DFT results

Q: What does HSE06+D3 give for a two-dimensional structure of TiSn<sub>3</sub>S<sub>2</sub>Se<sub>6</sub> in Cm, #8 (2-layer slab)?
A: The calculated E<sub>g</sub> is 0.79 eV.